## CrCo$_{2}$ (space group Cmcm)
r²SCAN results
density of states within about 0.2 eV of the Fermi level: 1.065 states/eV per atom